Compound, Case, Functional, Remark, "Infrared intensity (per cell, field normal to the surface) [km/mol]"
"hydroxylated α-cristobalite SiO2(101) (single silanols, 4.9 OH/nm²)", "band of the Hf-Cl stretch of Cl bonded to Hf (the higher in wavenumber of 2 such; one mode per cell) at the reacting site after the step O-HfCl3* + N2H4 → O-HfCl2(NHNH2)* + HCl (earlier: HfCl4 binds at O-H and loses Cl as HCl), supercell cross-section 1.6 nm²", rev-vdW-DF2, "not checked against measurements; the product may have lower forms; less sure, as it couples to atoms that were held", 3.1